Simulation summary

crystal & space group & system & functional & result \\
\hline
Si2CGe & Pmn21 & - & DFT-PBEsol & longest C–X distance (X = first-shell neighbor) 1.980 Å \\
Ta4Nb4SiCN4 & C222 & under biaxial strain of -3% in the (001) plane & DFT-PBEsol & longest C–X distance (X = first-shell neighbor) 2.154 Å; lattice strain Δd/d0 of the (001) planes 2.609 % \\